DFT results

AgScS2 in P-421m, tetragonal was studied in DFT-PBEsol, where its lowest optical phonon frequency at Γ (imaginary shown as negative) equals 52.83 cm^-1.
W2Ta2O11 in R-3m, rhombohedral was studied in rVV10, where its electron band mass equals 0.71 m_0.